First-principles data

rev-vdW-DF2 run on cleavage of one Mo–(CH3)3CN bond in adsorbed Mo((CH3)3CN)2(N(CH3)2)2 to give Mo((CH3)3CN)(N(CH3)2)2* + (CH3)3CN* on the Mo(321) slab precovered by 5.4 CH3 species per nm², A = 1.67 nm² (remark: this method missed its lab check on clean surfaces' barriers; the barrier may be far too high, as the path may not begin at the reactant's lowest pose; the layer rearranges into a higher form than its reference, and a lower one may exist; the search may have missed a lower arrangement of the layer; no saddle was found on the path) finished: energy of the proposed path's top relative to the gas-phase reactant = -1.10 eV
r2SCAN run on amorphous In-Ga-Zn oxide (In:Ga:Zn = 1:1:2), O atom (bonded to 3 In; 3.20 Å from the defect) at an O vacancy (charge +2; the missing O was bonded to 2 In and 1 Ga; nearest metals In at 2.3 Å, In at 2.3 Å, Ga at 3.2 Å, Ga at 3.3 Å and Ga at 3.3 Å) (remark: not checked against measurements; a learned potential made the glass; includes a lasting rearrangement of the glass; without the cell's charged background, about 0.2 eV higher per unit of positive charge; with the core hole its sign may differ) finished: initial-state O 1s binding-energy shift (relative to its element's mean in the defect-free film) = -0.03 eV, initial-state O 1s binding-energy shift (relative to the same atom without the defect) = 0.09 eV